Simulation summary

KNbO$_3$ perovskite, (001)-oriented film under 0% biaxial strain, space group R3m, pseudocubic setting with a ≤ b
functional: DFT (PBEsol)
remark: not checked against measurements; the cell is polar, so this may be a frozen ferroelectric's response
ionic polarisation using formal charges: 24.9 μC cm⁻²

perovskite BaTiO3 with 1 Sn for Ti in 8 formula units, stress-free, space group R3m, pseudocubic axes a ≤ b ≤ c
functional: DFT-LDA
remark: not checked against measurements; the cell is polar, so this may be a frozen ferroelectric's response; includes local shifts around the defects
ionic polarisation using formal charges: 15.7 μC cm⁻²

(Ca, F) co-doped rutile TiO$_2$ with 1 Ca replacing Ti and 2 F replacing O in 16 formula units, lowest-energy configuration found, relaxed to zero stress, space group P1, parent rutile axes with a ≤ b
functional: r²SCAN+rVV10
remark: not checked against measurements; the rutile cell can't hold a distortion that may lower it; the cell is polar, so this may be a frozen ferroelectric's response; undoped rutile TiO2 comes out much too soft; includes local shifts around the defects
ionic polarisation using formal charges: 3.7 μC cm⁻²

CaTiO$_3$ (perovskite, 8 f.u. cell, 1 Al in place of Ti, 1 F in place of O), lowest-energy config. found, stress = 0, SG P1, pseudocubic a ≤ b ≤ c
functional: r²SCAN+rVV10
remark: not checked against measurements; the cell is polar, so this may be a frozen ferroelectric's response; includes local shifts around the defects
ionic polarisation using formal charges: 5.4 μC cm⁻²

Ba-substituted perovskite SrTiO$_3$ (3 Ba on Sr sites per 4 formula units), lowest arrangement found, (001) film clamped to the lattice of SrRuO3, space group P4mm, pseudocubic axes a ≤ b
functional: DFT (PBEsol)
remark: not checked against measurements; for one orientation of the dopants; the cell is polar, so this may be a frozen ferroelectric's response; omits the quantum motion that keeps real SrTiO3 non-polar; includes local shifts around the defects
ionic polarisation using formal charges: 23.7 μC cm⁻²

TiO$_2$:Al (rutile, 2 Al_Ti + 1 V_O in 8 f.u.), (001) epilayer, +2% biaxial strain, most stable atomic arrangement identified, sp. gr. Cm, ideal rutile crystal axes chosen so that a ≤ b
functional: DFT (PBEsol)
remark: not checked against measurements; the cell is polar, so this may be a frozen ferroelectric's response; undoped rutile TiO2 comes out much too soft; includes local shifts around the defects
ionic polarisation using formal charges: 16.0 μC cm⁻²

bismuth-doped TiO$_2$ anatase with interstitial hydrogen (1 Bi in place of Ti and 1 H_int in 8 formula units), lowest in energy of the arrangements tried, cell shape and volume relaxed, space group P1, parent anatase cell axes with a ≤ b
functional: DFT (PBEsol)
remark: not checked against measurements; the cell is polar, so this may be a frozen ferroelectric's response; includes local shifts around the defects
ionic polarisation using formal charges: 7.1 μC cm⁻²

boron-doped TiO$_2$ anatase with interstitial hydrogen (1 B in place of Ti and 1 H_int in 8 formula units), lowest in energy of the arrangements tried, cell shape and volume relaxed, space group P1, parent anatase cell axes with a ≤ b
functional: DFT (PBEsol)
remark: not checked against measurements; the cell is polar, so this may be a frozen ferroelectric's response; includes local shifts around the defects
ionic polarisation using formal charges: 26.1 μC cm⁻²